{"formula": "a shorted capacitor of wurtzite Zn0.67Mg0.33O (0001) between Mo(110) electrodes", "case": "8 cation planes thick, ordered alloy with zigzag chains of the rarer cation, bcc Mo strained to fit the film, single domain, at the interface that the polarization points toward", "xc": "r2SCAN+rVV10", "remark": "not checked against measurements; the electrode is strained by up to 5.3%; an interface reacted; the film reconstructed here", "areal density of contacts from the film's O to the electrode's Mo [per nm²]": 3.7, "shortest length of contacts from the film's O to the electrode's Mo [Å]": 2.03, "mean length of contacts from the film's O to the electrode's Mo [Å]": 2.07, "areal density of contacts from the film's Zn to the electrode's Mo [per nm²]": 22.0, "shortest length of contacts from the film's Zn to the electrode's Mo [Å]": 2.65, "mean length of contacts from the film's Zn to the electrode's Mo [Å]": 2.95}